Computed values

Formula & Symmetry & System & Theory & Theoretical energy band gap [eV] \\
\hline
Ti$_{4}$Ga$_{3}$Hg & I4/mmm & - & HSE06 & 0.00 \\
strontiofluorite (SrF$_{2}$) & - & - & HSE06 & 8.92 \\
ScO$_{2}$ & C2/m & - & HSE06 & 5.32 \\
Ta$_{2}$ZrWC$_{2}$ & P3m1 & - & HSE06 & 0.00 \\
KAu & Fm-3m & - & r2SCAN & 2.51 \\
Sr$_{2}$Ca$_{4}$TeSe$_{4}$S & C2 & - & rev-vdW-DF2 & 2.04 \\
LaPtBi & F-43m & on the lattice of ScPtBi & HSE06 & 1.06 \\
SrReGe & P4/nmm & - & HSE06 & 0.00 \\
YAg$_{4}$Al & F-43m & - & r2SCAN & 0.00 \\
BiSbSeTe$_{2}$ & P2/m & - & HSE06+D3(BJ) & 0.20 \\
MgOBr & C2/m & - & HSE06+D3 & 3.97 \\
SrO2 & Cmcm & on the lattice of CaO2 & HSE06 & 4.80 \\